First-principles data

Q: What does PBEsol give for Hf5CuSn3 (space group P63/mcm) (+2.4% uniaxial strain along [0001], other dimensions held)?
A: The calculated band gap is 0.00 eV.

Task: estimate the HSE06 result for CdZnO2 (space group P3m1) (+1% biaxial strain in the (0001) plane).
Answer: calculated band gap 1.49 eV

Q: What does HSE06@PBE give for anhydrite (CaSO4) (space group Cmcm) (-1.6% uniaxial strain along [100])?
A: The calculated band gap is 8.18 eV.

Q: What does PBE give for Ge2ScSb3Te4Se4 (space group Cm, monoclinic)?
A: The calculated band gap is 0.17 eV.

Measurements on YTaO4 (phase not stated) find an optical gap of 5.0 eV (luminescence excitation spectrum).
Task: estimate the r2SCAN result for YTaO4 (space group P-4m2).
Answer: calculated band gap 2.79 eV

Task: estimate the PBE result for a two-dimensional (2D) nanosheet of GeBi2S2Te2 (remark: doubtful: the gap is so narrow that the bands may be crossed or inverted).
Answer: calculated band gap 0.06 eV

Task: estimate the HSEsol result for WReSe4 (space group P-6m2) (at 2 GPa).
Answer: calculated band gap 0.00 eV

Q: What does PBE+D3(BJ) give for CuAu-ordered GaAlN2 (space group P-4m2, tetragonal)?
A: The calculated band gap is 2.79 eV.